First-principles data

formula	symmetry	case	functional	remark	energy of substitution [eV]
Y2Pd6P3	No. 157	S-on-P substitution (S_P), 1 in 9	PET-OMat-S (machine-learned potential)	-	0.54
Sn5Ge8Si	Cm	In substituting for Sn (site 2 of 5), 1 in 15	PBEsol	-	0.32
Sr2Au3CuGa4	No. 21	Sn-on-Ga substitution (Sn_Ga) (site 1 of 3), 1 in 12	PBEsol	-	0.07
angelellite (Fe4As2O11)	-	Sn-on-Fe substitution (Sn_Fe) (site 2 of 2), 1 in 8	PBEsol	not the ground state	-1.39
NbIrCuAl	F-43m	In substituting for Al, 1 in 8	PET-OMat-S (machine-learned potential)	-	1.15
Hf8CN5	P1	O substituting for N (site 4 of 5), 1 in 10	r²SCAN	-	-1.43
TeSe3O	No. 1	As-on-Se substitution (As_Se) (site 4 of 6), 1 in 18	PBEsol	-	0.99
ScPt2Si2	No. 129	Ni-on-Si substitution (Ni_Si) (4-fold site), 1 in 16	r2SCAN+rVV10	doubtful	0.62
HfTi3As2P2	No. 156	Se-on-P substitution (Se_P) (next to 6 Ti), 1 in 8	PET-OMAD-S (machine-learned potential)	-	0.51
Hf4S4SeTe3	P3m1	Br substituting for S (site 2 of 4), 1 in 12	rVV10	-	0.30
Ag3PSe4	No. 218	Mo-on-P substitution (Mo_P), 1 in 4	PBEsol	-	0.19
Ag2GeSSe2	No. 36	Si-on-Ge substitution (Si_Ge), 1 in 6	r²SCAN	-	-0.68
RbGaSbH	No. 156	Te-on-Sb substitution (Te_Sb), 1 in 9	HSE06	doubtful: it includes the strain energy of another functional's geometry	0.35
TiB2	No. 164	Zr-on-Ti substitution (Zr_Ti), 1 in 18	optB86b-vdW	doubtful: it includes the strain energy of another functional's geometry	0.64
MgCd3Hg2S6	No. 8	Ga-on-Hg substitution (Ga_Hg) (site 1 of 2), 1 in 6	r2SCAN+rVV10	doubtful: it includes the strain energy of another functional's geometry	-0.55
CaCu2Zn2	No. 139	Ag-on-Zn substitution (Ag_Zn), 1 in 10	PET-MAD-S 1.6 (machine-learned potential)	-	0.43
Fe4Co3Pd	No. 139	Ru-on-Co substitution (Ru_Co) (next to 4 Co and 8 Fe), 1 in 12	MACE-MPA-0 (machine-learned potential)	doubtful: it relaxed to a cell whose proportions differ from the given one's by over 8%	0.68
In4PAsSb2	I-42m	Mg substituting for In, 1 in 16	PBEsol	doubtful	-0.13
CaZnIn5	No. 123	Y-on-Ca substitution (Y_Ca), 1 in 4	HSE06	-	-0.47
In2S3	No. 167	Ti-on-In substitution (Ti_In), 1 in 16	PBEsol	-	-1.56
AlB2-type YSi2	-	Sn-on-Si substitution (Sn_Si), 1 in 16	PET-MAD-S 1.6 (machine-learned potential)	-	0.93
TaWV2S8	P-6m2	N substituting for S (site 4 of 4), 1 in 24	HSE06+D3(BJ)	doubtful: the run may have ended in a false, metastable or unconverged electronic or spin state	2.50
NiCo2O4	No. 141	Pt-on-Ni substitution (Pt_Ni), 1 in 4	BEEF-vdW	doubtful: it includes the strain energy of another functional's geometry	2.91
Pt2In3	No. 164	Mo-on-In substitution (Mo_In) (6-fold site), 1 in 18	MACE-MPA-0 (machine-learned potential)	-	2.09